Within r²SCAN, tetragonal La₂Ni₃Zn₅ intermetallic (P4̄m2, No. 115) is found to have an average atomic basin volume of lanthanum from Bader analysis of 21.6 Å3, an average atomic basin volume of nickel from Bader analysis of 15.8 Å3 and an average atomic basin volume of zinc from Bader analysis of 17.1 Å3.